Computed values

Formula, Symmetry, Case, Functional, Remark, IP [eV], expt.
orthorhombic BiSeCl, Pnma, "(001) facet, film thickness 15.0 Å", HSE06@PBE, -, 6.4, -
Si-I, -, "(001) facet, film thickness: 8.2 Å, termination: H", DFT-r2SCAN, -, 5.3, -
monoclinic AlB₃N₂P₂, Cm, "sheet, 2-layer slab", HSE06@PBE, doubtful, 6.0, -
Ga₆Se₃Te₂S, -, "neutral vacant Se site (VSe) (site 2 of 2) in a sheet, 36-atom supercell", PBE+D3(BJ), doubtful, 5.4, -
VCl3, R-3, "sheet, 2 layers", DFT-r2SCAN, -, 6.5, -
monoclinic Ga₂Al₃Sb₅, C2, "(100) facet, film thickness 19.4 Å", DFT-PBEsol, -, 4.6, -
epsilon-InSe, P-6m2, "sheet, 3 layers", r2SCAN+rVV10, -, 5.8, -
PbBi2Se4, R-3m, "sheet, 2 layers", rev-vdW-DF2, -, 5.8, -
monoclinic AlGaO₃, -, "(100) facet, film thickness 17.7 Å", DFT (LDA), -, 7.2, -
tetragonal Rb₄HCl₃, P4/mmm, "(110) facet, film thickness 9.7 Å", DFT-PBEsol, -, 3.9, -
alpha-quartz GeO₂, -, "(0001) facet, film thickness 17.1 Å", r2SCAN+SOC, -, 8.7, -
tetragonal CaWO₄, -, "(001) facet, film thickness 11.5 Å", DFT-PBE, -, 7.6, -
LiI, Fm-3m, "(110) surface, 6.3 Å film", RPBE, -, 5.4, LiI (Fm-3m): ionisation energy 7.3 eV (photoemission threshold)
InGaAl2N4, P3m1, "(11-20) surface, 8.1 Å film", HSE06@PBE, -, 6.2, -
Al₃GaSe₄, -, sheet, r2SCAN+D3(BJ), doubtful, 5.9, -
GaSe, -, sheet, WC, -, 5.8, -
GaAlP2, I-42d, "(110) surface, 5.8 Å film", HSE06@PBE, -, 6.0, -
monoclinic WMoS₃Se, Pm, "sheet, number of layers: 1", PBE+D3(BJ), doubtful, 5.8, -
monoclinic HfZrSe₆, Pm, "sheet, number of layers: 1", DFT (LDA), doubtful, 5.5, -
hexagonal InS, P6̄m2, "sheet, 2-layer slab", PBE+D3(BJ), -, 6.1, -
wurtzite ZnSe, P63mc, "(10-10) surface, 3.4 Å film", HSEsol, -, 6.4, ZnSe (F-43m): ionisation energy 6.7 eV (approximate)
AlN, Fm-3m, "(110) surface, 4.3 Å film", DFT-PBE, -, 4.4, "AlN (P63mc): ionisation energy 9.5 eV (air-exposed epitaxial film, unchanged after sputter and anneal, synchrotron ARUPS)"
orthorhombic SrF₂, Pnma, "(001) facet, film thickness 14.8 Å", PBE0@PBE, -, 9.4, "SrF2 (Fm-3m): ionisation energy 10.96 eV (printed as work function, counted from valence band top)"
hexagonal H₄NF, P6₃mc, "(101̄0) facet, film thickness 7.5 Å", HSEsol, -, 8.1, -